Computed values

Q: What does scalar-relativistic r2SCAN give for a pair of neutral K and Fe atoms in vacuum (minimum-energy electronic state among those found)?
A: The highest occupied molecular orbital energy at a separation of 1.8 Å is -3.63 eV, the highest occupied molecular orbital energy at a separation of 2 Å is -3.49 eV, the highest occupied molecular orbital energy at a separation of 2.2 Å is -3.07 eV and the highest occupied molecular orbital energy at a separation of 2.4 Å is -2.68 eV.

Q: What does scalar-relativistic r2SCAN give for a pair of neutral As and Y atoms in vacuum (minimum-energy electronic state among those found)?
A: The highest occupied molecular orbital energy at a separation of 2.2 Å is -4.24 eV.

Task: estimate the scalar-relativistic r2SCAN result for a pair of neutral H and Si atoms in vacuum (minimum-energy electronic state among those found).
Answer: highest occupied molecular orbital energy at a separation of 0.6 Å -5.17 eV, highest occupied molecular orbital energy at a separation of 0.7 Å -4.98 eV, highest occupied molecular orbital energy at a separation of 0.8 Å -4.89 eV, highest occupied molecular orbital energy at a separation of 0.9 Å -4.83 eV, highest occupied molecular orbital energy at a separation of 1 Å -4.80 eV and highest occupied molecular orbital energy at a separation of 1.1 Å -4.79 eV

Q: What does scalar-relativistic r2SCAN give for a pair of neutral Mn and Cu atoms in vacuum (minimum-energy electronic state among those found)?
A: The highest occupied molecular orbital energy at a separation of 2 Å is -4.13 eV and the highest occupied molecular orbital energy at a separation of 2.2 Å is -4.21 eV.